Calculated properties

amorphous HfO2 surface bearing 6.7 OH groups per nm², HfI4 adsorbed on a full inhibitor layer of trimethoxy(propyl)silane (bound by Si(nPr)(OMe)3 + H* → SiC5H13O2* + CH4O; 2.5 per nm²), less one molecule per cell,, 1.19 nm² surface unit cell
functional: transition-state theory on optB88-vdW//r²SCAN+rVV10
remark: not checked against measurements; one patch of a glass that a learned potential made; with estimated vibrations
molecular desorption activation energy from the local Arrhenius slope at 250 °C: 1.55 eV
log10[k_des,mol (s⁻¹)] at 150 °C: 0.4
log10[k_des,mol (s⁻¹)] at 250 °C: 3.9
log10[k_des,mol (s⁻¹)] at 350 °C: 6.3